Computed values

Within harmonic transition-state theory on optB88-vdW//rev-vdW-DF2, the reaction Rh(acac)(CO)2* + O* → Rh(CO)2* + CH3C(O)2CHC(CH3)O* on Rh(211) precovered with 7.9 O per nm² (1.78 nm² cell, acac: acetylacetonate) (remark: the same calculation in rev-vdW-DF2 missed its lab check on clean surfaces' barriers; the surface itself rearranges; the layer rearranges into a higher form than its reference, and a lower one may exist; the barrier may be too low, as DFT didn't follow the whole path; DFT didn't follow the whole path; may be too fast, as any rise to the separated fragments isn't counted) is found to have a log10 of the forward rate constant in s⁻¹ (200 °C, per site at unit coverages) of -3.9, a log10 of the forward rate constant in s⁻¹ (300 °C, per site at unit coverages) of -1.2 and a log10 of the forward rate constant in s⁻¹ (400 °C, per site at unit coverages) of 0.7.
the reaction Si2H6* → SiH3SiH2* + H* on Ni/Si-terminated NiSi(111) precovered with 8.6 CO per nm² (1.16 nm² cell) was studied in harmonic transition-state theory on r2SCAN+rVV10//rev-vdW-DF2 (remark: the same calculation in rev-vdW-DF2 missed its lab check on clean surfaces' barriers; the surface itself rearranges; the layer rearranges into a higher form than its reference, and a lower one may exist), where its log10 of the forward rate constant in s⁻¹ (200 °C) equals -1.2, its log10 of the forward rate constant in s⁻¹ (300 °C) equals 1.0, its log10 of the forward rate constant in s⁻¹ (400 °C) equals 2.6, its log10 of the backward rate constant in s⁻¹ (300 °C, per site at unit coverages) equals 4.6 and its log10 of the reaction probability per collision from the gas (300 °C, if the layer doesn't block it) equals -11.8.